Calculated properties

initially clean Cu(111) after adsorption of 4.6 Br atoms per nm², lateral cell area of 0.66 nm²; r2SCAN+rVV10 (remark: from a provisional projection); mean ICOHP of the intact back bonds to Cu before the modification (surface Cu bonded to 1 Br of the added atoms): -0.86 eV; mean ICOHP of the intact back bonds to Cu after the modification (surface Cu bonded to 1 Br of the added atoms): -0.82 eV